Simulation summary

Within DFT (PBEsol), Zn2GaNO2 (Cmc2_1, #36) is found to have an average volume per atom of 11.7 Å³/atom.

Within HSE06 hybrid DFT, dihafnium silicide (I4/mcm, #140) (+1.2% (001) biaxial strain) is found to have a lowest optical-branch frequency at the BZ center (negative for an imaginary mode) of 102.8 cm^-1.

Within r2SCAN meta-GGA, Cs2TlInI4 (P2/m, #10) is found to have an average volume per atom of 50.7 Å³/atom.

In5PAs4 (I-4m2) was studied in SevenNet-l3i5+D3(BJ) (machine-learned potential), where its formation energy per atom equals -0.17 eV atom⁻¹.

Cd3Mn3Se4Te2 (P3m1, #156) was studied in r2SCAN meta-GGA (remark: not the ground state), where its average volume per atom equals 29.3 Å³/atom.

MgHg3O4 (I4/mmm) was studied in MACE-MPA-0 (machine-learned potential), where its elastic stiffness constant C44 equals 36.38 GPa and its Poisson's ratio (Voigt–Reuss–Hill average) equals 0.393.

IrAl3 (Pm-3n, #223) was studied in SCAN, where its average volume per atom equals 14.1 Å³/atom.

ordered Hf0.25Ti0.75N (Pm-3m, #221) was studied in r2SCAN+D3(BJ), where its electronic DOS in a window of about ±0.2 eV centered on the Fermi energy equals 0.420 states/eV per atom.

Within SG4, BaPtInSn2 (Imm2) (remark: without LO-TO splitting) is found to have a highest optical phonon frequency at Γ of 183 cm^-1.

Within r2SCAN+SOC, CdPbSnSe2Te (Imm2, #44) (remark: doubtful: it includes the strain energy of another functional's geometry) is found to have an energy relative to the composition-weighted average of Pb2SnSe2Te and Cd2SnSe2Te in their Immm forms of 8.478 meV atom⁻¹.

Within r2SCAN meta-GGA, Ga5AlN2P4 (P3m1, #156) (remark: without LO-TO splitting) is found to have a highest optical phonon frequency at Γ of 639 cm^-1.

Pb3Zn3SeTe5 (P3m1, #156) (at p = 1.5 GPa) was studied in HSE06 hybrid DFT, where its average volume per atom equals 33.8 Å³/atom.

scandium fluoride (P-3m1, #164) was studied in r2SCAN meta-GGA, where its calculated VBM–CBM gap equals 6.34 eV.

half-Heusler TiNiGe (F-43m) was studied in DFT (PBEsol), where its average volume per atom equals 14.6 Å³/atom.

Within AM05, SrCaS2 (R-3m) is found to have a Debye temperature derived from elastic moduli of 383.3 K.

Within PET-OMat-S (machine-learned potential), BeZnSi2Sb4 (I-4, #82) is found to have a formation energy per atom of 0.07 eV atom⁻¹.

Within DFT (PBEsol), CuGaS2 (P63/mmc) is found to have an elastic stiffness constant C33 of 293.8 GPa, an elastic stiffness constant C44 of 4.02 GPa and a Poisson's ratio (Voigt–Reuss–Hill average) of 0.381.

Within HISS, Pb2Sn2TeSSe2 (Pm, #6) is found to have an average volume per atom of 29.7 Å³/atom.

Within DFT-LDA, Hf2GeS4Se2 (Cm, #8) (-0.5% strain applied along the [010] axis) is found to have a strain-induced change in total energy of 0.244 meV atom⁻¹ and a uniaxial stress (+ tensile, − compressive) of -0.617 GPa.

Within r2SCAN meta-GGA, VRh (P2/m) (+1% biaxial strain in the (001) plane) is found to have an a-axis length of 4.529 Å, a cell length b of 2.781 Å, a lattice parameter c of 6.489 Å, a theoretical density of 9.426 g cm⁻³, an average nearest-neighbor distance ⟨d_NN⟩ of 2.527 Å and a shortest V nearest-neighbour distance of 2.482 Å.

Within MACE-MPA-0 (machine-learned potential), Zr3InB4 (Pmmm, #47) is found to have an average volume per atom of 13.7 Å³/atom.

Within PET-OMat-S (machine-learned potential), Y2ErAuZn2 (P-3m1, #164) is found to have a formation energy per atom of -0.55 eV atom⁻¹.

Within r2SCAN+D4, Cs2SrF4 (I4/mmm, #139) (remark: doubtful) is found to have a direction-averaged hole mass m_h (harmonic mean) of 4.556 mₑ.

LiAg3TiSeS3 (R3m, #160) was studied in HSE06 hybrid DFT (remark: doubtful: it includes the strain energy of another functional's geometry), where its energy relative to the composition-weighted average of LiAg3TiSe4 and LiAg3TiS4 in their P-43m forms equals 0.015 meV atom⁻¹.